compound, space group, method, D(E_F) [per eV per atom]
Sc3Fe2Si3, Cmcm, r2SCAN meta-GGA, 0.35
Cu6MgSi2, P4/mmm, r2SCAN meta-GGA, 0.29
In4Pd2RhCa, R-3m, r2SCAN meta-GGA, 0.42
InZr4MgN2, P-6m2, r2SCAN meta-GGA, 0.52
Pt15HfMg4, P4/mmm, r2SCAN meta-GGA, 0.81
Zn6AuZr2, P-3m1, r2SCAN meta-GGA, 0.53
PtRhLa4Te2, P2/m, r²SCAN+rVV10, 0.75
AlVHf2, P4/mmm, r2SCAN meta-GGA, 0.46
SnRhCa, P4/nmm, r2SCAN meta-GGA, 0.59
ZrCrB4, Pbam, r2SCAN meta-GGA, 0.30
Mg4Ca5, I4/mmm, r2SCAN meta-GGA, 0.65
LaSrN4, C2, r2SCAN meta-GGA, 0.48